When a Hf atom (bonded to 5 O at 1.96 to 2.18 Å; 0.7 Å into the amorphous SiO2 from the SiO2/HfO2 interface nearest the channel's upper face) in a stack of HfO2/SiO2 on Si(001) is calculated with HSE06 ΔSCF (remark: atoms' shifts narrowly missed their lab check; one small model of the interface; a final state kept from drawing electrons into an empty level; the frozen core made Hf's shifts 21% too large in test molecules; includes this model's interface dipole), the core-level shift (CLS) of Hf 4f from its mean binding energy at interior sites of the amorphous HfO<sub>2</sub> is 0.68 eV.

We ran LAK on r²SCAN geometries on an In atom (bonded to 5 O; 3.46 Å from the defect) at interstitial H (charge -1; as H on metal; nearest metals Ga at 1.6 Å, Zn at 2.7 Å, Ga at 3.1 Å, Ga at 3.2 Å and Zn at 3.3 Å) in amorphous multicomponent oxide with In, Ga and Zn cations in a mole ratio of 1:4:1 (remark: such values missed their lab check, which had only other elements; a learned potential made the glass; usually not the lowest form at this charge) and found that its ¹¹⁵In nuclear quadrupole coupling constant (C_Q) is -250 MHz.